Simulation summary

At the r²SCAN+rVV10 level, InGa3N4 in Cm shows a bulk modulus B of 181 GPa.
At the r2SCAN level, Na₂TiTaAl₄ in P4/mmm, #123 shows a calculated band-gap energy of 0.00 eV.
At the r2SCAN level, MgSc₇In₂₃TcS₄₈ in R3, #146 shows an E_f of -1.05 eV per atom.
At the r2SCAN level, HfZr2Pd3 in P4mm shows a volumetric mass density of 10.19 g/cc, an energy relative to the most stable decomposition products of 40 meV per atom, an atomisation energy per atom of 5.65 eV per atom and an electronic DOS g(E_F) of 0.67 per eV per atom.
At the r2SCAN level, the (10-10) surface of TaNb2N3 in P-6m2 shows a surface energy γ of 2.94 J m-2.
At the r2SCAN level, PmAl₃(0001) surface in R3̄m, #166 shows a surface energy γ of 1.25 J m-2.
At the r²SCANh level, Zn₇PtTa₁₆O₄₈ in C2/m, #12 (spin polarization neglected) shows a calculated band-gap energy of 2.45 eV.
According to r²SCAN+D4, Bi₃SbS₆ in Cm, #8 has a volume of 26.8 Å³/atom.
According to r2SCAN, CoAlO₃ in C2/m, #12 has a net magnetic moment μ of 0.00 μB per atom.
At the r²SCAN+rVV10 level, CsNa₂CuAg₂Sb₂ in C2/m, #12 shows a net magnetic moment μ of 0.00 μB per atom.
At the r2SCAN level, CdGeO3 perovskite in Pnma shows a donor level depth E_C − E_D (hydrogenic model) of 9.83 meV, a hydrogenic donor radius of 38.1 Å and an effective static dielectric constant seen by a point charge of 19.3.
According to r2SCAN, Fe₂Pd₇(001) surface in C2/m, #12 has an electron work function of 4.68 eV.
At the HSE06 level, SrSO₄ in P2₁2₁2₁, #19 shows a net magnetic moment μ of 0.00 μB per atom.
At the r²SCAN+rVV10 level, CsBa₄Sr₂TiRu₄O₁₈ in P3̄m1, #164 (remark: the magnetic order is undecided) shows a maximum local moment m_max of 1.31 μ_B, a saturation magnetisation μ_0M_s of 0.03 T, a modulus of the electron spin polarization P(E_F) of 100 % and a FM stabilisation energy against the most favourable competing order of -137 meV per magnetic atom.
At the r²SCAN+rVV10 level, MnP-type IrSi(111) surface shows a surface energy γ of 2.39 J m-2.
At the r2SCAN level, Y₅Os₄Ge₁₀(111) surface in P4/mbm, #127 shows a surface energy γ of 1.49 J m-2.
According to r2SCAN, LiReO₄ in I4₁/acd, #142 has a calculated band-gap energy of 4.47 eV.
At the r2SCAN level, Mg7Cu8CdP8 in Pm shows a volumetric mass density of 4.83 g/cc, an energy relative to the most stable decomposition products of 19 meV per atom and an atomisation energy per atom of 3.41 eV per atom.
At the r²SCAN+rVV10 level, Al₈O₇Cl₈ in P2₁/m, #11 shows an E_f of -2.52 eV per atom.
According to r2SCAN, NiFe₂InTe₃ in C2/m, #12 has a net magnetic moment μ of 0.00 μB per atom.
At the r2SCAN level, W₉FeAl in R3m, #160 shows a shear modulus G of 124 GPa and a Young modulus of 322 GPa.
According to r2SCAN, RbCdBrCl₂ in P4/mbm, #127 has an ε_elec from r2SCAN of 3.27.
At the r²SCANh level, TlCu14In7Ga6O28 in P-3 shows a net magnetic moment μ of 0.00 μB per atom.
At the r²SCAN+rVV10 level, CuInTa₂S₄ in P3m1, #156 shows a volume of 18.3 Å³/atom.
At the r2SCAN level, adelite CaMg(AsO₄)(OH) shows a shear modulus G of 57 GPa and a Young modulus of 142 GPa.
According to r²SCAN+rVV10, MgIn₉ in P6̄m2, #187 has a volume of 25.3 Å³/atom.
At the GW (G0W0 from r²SCAN) level, Mg₂Hf₅O₁₂ in P1, #1 (start: r²SCAN) shows a calculated band-gap energy of 6.78 eV.
At the r2SCAN level, the (0001) surface of Ni2Ir5Pt2 in P-3m1 (slab: large) shows a H adsorption energy (r2SCAN) of -0.06 eV, an O adsorption energy (r2SCAN) of 2.33 eV and a r2SCAN-calculated ΔΔE_ads(H − O) of -2.39 eV.
At the r²SCAN+rVV10 level, rhombohedral Hg(202̄5) surface shows an electron work function of 4.42 eV. When Hg (solid, R-3m) is measured, the work function is 4.46 eV (polycrystal, 173 K, photoemission).
According to r2SCAN, Heusler Ni₂TiAl has a bulk modulus B of 181 GPa.
According to r²SCAN+D4, AlMo₃Si₂(NH)₂(OH)N₆(001) surface in Cm, #8 (remark: may be polar) has a surface energy γ of 2.44 J m-2.
According to r2SCAN, Hf₃Co₂Si₃ in Cmcm, #63 has a calculated band-gap energy of 0.00 eV.